First-principles data

HfWTi2O8 in Pmmm, +1.6% isotropic strain within the (001) plane; DFT-PBEsol; longest center-to-vertex distance in the W coordination polyhedron 2.004 Å; out-of-plane strain normal to (001) -0.741 %
YW6P4Cl4 in P-1, -2.4% uniaxial strain along [010]; DFT-PBE; longest center-to-vertex distance in the W coordination polyhedron 3.047 Å; mean transverse strain ε_trans 0.378 %
W2Ta3 in Fmmm, -2% [100] uniaxial strain; DFT (r2SCAN); longest center-to-vertex distance in the W coordination polyhedron 3.256 Å; mean transverse strain ε_trans 0.726 %
W3MoS2Te6 in Pm, -1.2% [100] uniaxial strain; r²SCAN+D3(BJ) (remark: doubtful: the result may have an error that comes from the set-up or the analysis); longest center-to-vertex distance in the W coordination polyhedron 2.821 Å
TiWO5 in Cc, +0.8% isotropic strain within the (100) plane; DFT-PBE; longest center-to-vertex distance in the W coordination polyhedron 2.192 Å; out-of-plane strain normal to (100) -0.370 %
WMoSe4 in Pmma; PBE+D3(BJ); longest center-to-vertex distance in the W coordination polyhedron 2.534 Å
W3MoSe8 in Pmm2; PBE+D3(BJ); longest center-to-vertex distance in the W coordination polyhedron 2.536 Å
W2Mo2BP in P21, +0.5% uniaxial strain along [100]; DFT (r2SCAN); longest center-to-vertex distance in the W coordination polyhedron 2.432 Å; mean transverse strain ε_trans -0.153 %
WMo2 in Fmmm; DFT-PBE; longest center-to-vertex distance in the W coordination polyhedron 2.748 Å
WMoN2 in Pmm2; DFT (r2SCAN); longest center-to-vertex distance in the W coordination polyhedron 2.194 Å
Ta5WC6 in Cmmm, -1% [001] uniaxial strain; DFT-PBE; longest center-to-vertex distance in the W coordination polyhedron 2.239 Å; mean transverse strain ε_trans 0.117 %
W2TeO9 in Cmmm; DFT-PBE; longest center-to-vertex distance in the W coordination polyhedron 1.920 Å